crystal	case	method	remark	integral adsorption energy per H2O, starting from the uncovered film (negative for exothermic uptake) [eV]
a free-standing (111) film of 5 cation layers cut from polar orthorhombic (Pca21) Hf0.5Zr0.5O2	polar axis c, Hf and Zr in alternate planes, with 1 H2O taken up on each face per 45 Å² cell	r2SCAN+rVV10	this method missed its lab check; includes the effect of the field from its faces' net charge	-1.721